Computed values

Within r2SCAN-D4//ωB97X-D3(BJ), the gas-phase dissociative ionization e⁻ + As(SiH3)2 → As(SiH3)⁺ (rearranged) + SiH3 + 2 e⁻ (remark: not checked against measurements) is found to have a thermodynamic threshold energy at 0 K of 10.90 eV.
electron-induced heterolytic cleavage of gas-phase ScH into the Sc cation and the H anion was studied in PBE0-D3(BJ)//ωB97X-D3(BJ) (remark: not checked against measurements; a ground state's spin is unsure), where its thermodynamic threshold energy at 0 K equals 8.06 eV.
the process ZrF4(PH3)(g) + e⁻ → ZrF3(PH3)(g) + F⁺(g) + 2e⁻ was studied in B2GP-PLYP-D3(BJ)//ωB97X-D3(BJ) (remark: not checked against measurements), where its thermodynamic threshold energy at 0 K equals 24.09 eV.
Within B2GP-PLYP-D3(BJ)//ωB97X-D3(BJ), the gas-phase dissociative ionization e⁻ + PH(tBu) → PH⁺ + tBu + 2 e⁻ (remark: not checked against measurements) is found to have a thermodynamic threshold energy at 0 K of 12.59 eV.